Simulation summary

Compound, Symmetry, Functional, B0 [GPa]
tetragonal MoPt3, P4/mmm, PET-OMAD-S (machine-learned potential), 270
rhombohedral AgBiBr6Li2, R3, PBEsol, 26